* Ir5Sc2Sb [Pbam]: DFT (r2SCAN) plasma frequency 2.16 eV, rms Fermi velocity 2.42 ×10⁵ m/s, resistivity times mean free path 28.5 ×10⁻¹⁶ Ω m², lowest plasma frequency 2.00 eV, highest plasma frequency 2.41 eV, resistivity times mean free path along best axis 22.3 ×10⁻¹⁶ Ω m²
* Na3P3O9·6H2O [P-1]: r2SCAN+rVV10 mean Bader charge (Na) 0.90 e, mean Bader charge (H) 0.62 e, mean Bader charge (P) 3.85 e, mean Bader charge (O) -1.45 e
* Ta2Ag2SrO7 [Immm]: hybrid DFT (HSE06) computed band gap 2.64 eV
* InAu2SbSe4 [P1]: r2SCAN+rVV10 elastic constant (C44) 17.8 GPa, elastic constant (C55) 6.8 GPa, elastic constant (C66) 13.8 GPa, elastic constant (C14) 2.4 GPa, elastic constant (C15) -1.7 GPa, elastic constant (C16) 3.4 GPa